Computed values

YIn3Te4 [Pm-3m]
functional: anisotropic Eliashberg theory in PBEsol
superconducting transition temperature from anisotropic Eliashberg theory: 1.0 K

Ti2Mo [P-3m1]
functional: anisotropic Eliashberg theory in PBEsol
superconducting transition temperature from anisotropic Eliashberg theory: 9.3 K

YThRh6H2 [Fm-3m]
functional: anisotropic Eliashberg theory in PBEsol
superconducting transition temperature from anisotropic Eliashberg theory: 0.8 K

LiLuTl6 [Fm-3m]
functional: anisotropic Eliashberg theory in PBEsol
superconducting transition temperature from anisotropic Eliashberg theory: 2.3 K

TiNb3Hg [I4mm]
functional: anisotropic Eliashberg theory in PBEsol
superconducting transition temperature from anisotropic Eliashberg theory: 6.8 K

AcNiSn2 [Cmcm]
functional: anisotropic Eliashberg theory in PBEsol
superconducting transition temperature from anisotropic Eliashberg theory: 0.0 K

molybdenum dihydride [P6_3mc]
functional: anisotropic Eliashberg theory in PBEsol
superconducting transition temperature from anisotropic Eliashberg theory: 0.9 K

TiMo [Fd-3m]
functional: anisotropic Eliashberg theory in PBEsol
superconducting transition temperature from anisotropic Eliashberg theory: 13.0 K
expt.: Ti0.5Mo0.5 (alloy, β, Im-3m): superconducting temperature = 1.8 K (polycrystal, quenched from 1100 °C, magnetic)